Compound, Space group, Case, observed, Theory, Remark, Result
triclinic Si3GeTe4I4, No. 1, -, -, r2SCAN+D3(BJ), -, lattice constant a 7.799 Å; lattice constant b 7.868 Å; lattice constant c 8.042 Å; density 4.529 g/cm³; mean distance to the nearest neighbour 2.450 Å; shortest distance from I to its first shell of neighbours 2.434 Å
Ru3Zn, P4/mmm, -, -, PBEsol, -, density of states within about 0.2 eV of the Fermi level 1.117 states/eV per atom; mean Fermi velocity 3.881 10⁵ m/s; shear modulus (Hill average) 120.4 GPa; Young's modulus (Hill average) 312.2 GPa; elastic constant C11 467.0 GPa; elastic constant C12 122.5 GPa
rhombohedral InScO3, No. 161, -, -, PBEsol, -, long-wavelength refractive index (mean over directions) 2.198; birefringence (extraordinary less ordinary index) -0.070
cubic MgGdCu2, No. 225, -, -, r2SCAN, -, density of states within about 0.2 eV of the Fermi level 0.622 states/eV per atom; mean Fermi velocity 5.081 10⁵ m/s; spin polarisation near the Fermi level -0.89 %; shear modulus (Hill average) 22.56 GPa; Young's modulus (Hill average) 61.28 GPa; elastic constant C11 104.3 GPa
PdRh2, Immm, -, -, r2SCAN, -, electron-phonon coupling constant λ 0.488; electrons' mean free path at 300 K 4.241 nm
Hg3Zn2Te5, R3m, -, -, PBEsol, -, energy of formation -0.2 eV/atom
cubic AuCuSb, No. 216, -, -, HSE06, -, energy of formation 0.0 eV/atom
2H-CrS2, -, +3.6% [11-20]/[0001] shear strain, -, LDA, -, lowest optical phonon at the zone centre (negative if imaginary) 18.63 cm⁻¹
monoclinic Ge2TeSe4S2, No. 5, -, -, LDA, -, lowest optical phonon at the zone centre (negative if imaginary) 60.77 cm⁻¹
trigonal Sn2ZrS3Te3, No. 156, -, -, r2SCAN-L, -, theoretical band gap 0.0 eV
ZnHgTi2O6, R3, -, -, HSE06, -, theoretical smallest direct gap 4.070 eV
rutile VO2, P42/mnm, +1% uniaxial strain along [110], -, r2SCAN, -, lowest optical phonon at the zone centre (negative if imaginary) -283.6 cm⁻¹
tetragonal IrPt, No. 141, -, -, MS-B86bl, -, density of states within about 0.2 eV of the Fermi level 1.086 states/eV per atom; mean Fermi velocity 4.628 10⁵ m/s
La2TeSeS, P2/m, -, -, r2SCAN+D3(BJ), -, energy of formation -2.1 eV/atom
ScAgSSe, Cm, -1% biaxial strain in the (010) plane, -, MACE-MPA-0 (machine-learned potential), -, "energy relative to the unstrained cell 1.286 meV/atom; mean in-plane stress, positive in tension -0.985 GPa"
B2 ZnMn, -, in the TaMn lattice, -, HSE06, -, theoretical band gap 0.0 eV
rhombohedral PdSnF6, No. 148, -, -, r2SCAN, without LO-TO splitting, top optical phonon 552 cm-1
orthorhombic TaWMoSi6, No. 42, -, -, PBEsol, -, energy of formation -0.5 eV/atom
trigonal CaInO6I, No. 149, -, -, B3LYP, -, elastic constant C33 101.4 GPa; elastic constant C44 36.31 GPa; Poisson's ratio (Hill average) 0.287; longitudinal speed of sound in a polycrystal 5.535 km/s; transverse speed of sound in a polycrystal 3.027 km/s; elastic Debye temperature 416.5 K
MgHg2ZnS4, R3m, -, -, SCAN+rVV10, doubtful: it includes the strain energy of another functional's geometry, energy of formation -0.7 eV/atom
Mn, Fm-3m, -, "Mn (I-43m): shear modulus = 76.5 GPa, Young's modulus = 196.13 GPa (298 K)", r2SCAN, -, density of states within about 0.4 eV of the Fermi level 1.355 states/eV per atom; shear modulus (Hill average) 133.3 GPa; Young's modulus (Hill average) 349.6 GPa; elastic constant C11 409.5 GPa; elastic constant C12 257.8 GPa; elastic constant C44 194.5 GPa
Sr3Sc2Ag2O5Se2, I4/mmm, -, -, LDA, -, hole mass (harmonic mean over directions) 0.681 m_e
orthorhombic Al3GaP2As2, No. 38, -, -, PBEsol+D3(BJ), -, theoretical band gap 1.1 eV
trigonal SnIn4Se7, No. 164, -, -, r2SCAN+rVV10, -, energy of formation -0.6 eV/atom